Calculated properties

formula & symmetry & method & result & observed \\
\hline
tetragonal Pb2ZrHfO6 & P4mm & LDA & electron band mass 0.32 m_e & - \\
tetragonal CoAl3 & P4/mmm & r2SCAN & formation enthalpy -0.24 eV/atom & CoAl3 (phase not stated): formation enthalpy -36.4 kcal/mol, or -0.395 eV/atom (298 K) \\